Task: estimate the PBEsol on r2SCAN geometries result for a recoiling Hf atom in HfO2 (P2₁/c baddeleyite, a < b < c, β = 99°, CN = 7 (O), 192-atom box at 0 K, primary knock-on aimed ~3° off [-100], 46° from any bond direction, straight-line track 0.9 Å from the O atom lying 3.4 Å ahead, E_PKA = 46.9 eV, single trajectory) (remark: not checked against measurements).
Answer: maximum potential energy along the trajectory relative to the perfect crystal 29.22 eV

Task: estimate the PBEsol on r2SCAN geometries result for a recoiling In atom in InGaAs2 (CuAu-ordered zinc blende structure, bonded to 4 As, 144-atom cell at 0 K, kicked along [0.59 -0.24 1], 47° from pointing at a bonded neighbour, on a line that passes 1.1 Å from the As atom 4.7 Å ahead, one trajectory after a recoil of 13.1 eV) (remark: not checked against measurements).
Answer: maximum potential energy along the trajectory relative to the perfect crystal 9.21 eV

Task: estimate the r2SCAN result for a recoiling Al atom in AlF3 (α-AlF3 structure, struck atom bonded to 6 F, 176-atom cell, T = 0 K, recoil along [-0.73 1 -0.27 0.68] (four-index hexagonal axes), 43° off the nearest bond vector, passing 0.8 Å from the F atom 3.6 Å ahead, one 29.7 eV recoil run) (remark: not checked against measurements).
Answer: maximum potential energy along the trajectory relative to the perfect crystal 21.29 eV

Q: What does PBEsol on r2SCAN geometries give for a recoiling Ga atom in GaP in F-43m (bonded to 4 P, 144-atom cell at 0 K, kicked along [0.27 -0.77 1], 48° from pointing at a bonded neighbour, on a line that passes 0.9 Å from the Ga atom 3.8 Å ahead, one trajectory after a recoil of 13.1 eV) (remark: not checked against measurements)?
A: The maximum potential energy along the trajectory relative to the perfect crystal is 8.99 eV.

Task: estimate the PBEsol on r2SCAN geometries result for a recoiling S atom in WS2 (2H stacking, CN = 3 (W), 150-atom cell, 0 K, cell parameters from r2SCAN+rVV10, launched in the [-0.18 -0.82 1 0.12] direction, 50° off the nearest bond, miss distance 0.8 Å from the W atom 3.9 Å in front, one MD trajectory, 11.9 eV PKA) (remark: not checked against measurements).
Answer: maximum potential energy along the trajectory relative to the perfect crystal 9.47 eV

Q: What does r2SCAN molecular dynamics give for a recoiling Te atom in Sb2Te3 (tetradymite structure, PKA bonded to 6 Sb, 140-atom supercell at 0 K, r2SCAN+rVV10 lattice constants, recoil direction [0.09 0.91 -1 -0.23], 41° off the nearest bond direction, impact parameter 0.9 Å to the Te atom 4.3 Å ahead, single trajectory at a PKA energy of 17.2 eV)?
A: The excess potential energy over the defect-free crystal at t = 80.01 fs is 7.16 eV, the excess potential energy over the defect-free crystal at t = 119.78 fs is 8.86 eV, the excess potential energy over the defect-free crystal at t = 180.48 fs is 12.49 eV, the excess potential energy over the defect-free crystal at t = 262.98 fs is 11.26 eV, the excess potential energy over the defect-free crystal at t = 397.98 fs is 11.15 eV and the excess potential energy over the defect-free crystal at t = 592.98 fs is 9.88 eV.

Task: estimate the RPBE on r2SCAN geometries result for a recoiling Se atom in WSe2 (2H, 3-fold W-coordinated PKA, 150 atoms, T = 0 K, r2SCAN+rVV10 lattice constants, PKA direction [-1 0.24 0.76 0.03] at 38° to a bond, impact parameter 1.0 Å on the Se atom 3.1 Å ahead, one run, E_PKA = 27.1 eV) (remark: not checked against measurements).
Answer: maximum potential energy along the trajectory relative to the perfect crystal 19.34 eV

Q: What does HSE06 on r2SCAN geometries give for a recoiling N atom in GaN in P6_3mc (wurtzite-type, 192-atom supercell at 0 K, one trajectory, recoil atom 4-fold coordinated by Ga, launched with 17.2 eV along [-1 0.57 0.43 0.55], 33° from head-on with a bonding partner, Ga atom 1.6 Å along the launch line and 1.1 Å off it) (remark: not checked against measurements)?
A: The maximum potential energy along the trajectory relative to the perfect crystal is 13.99 eV.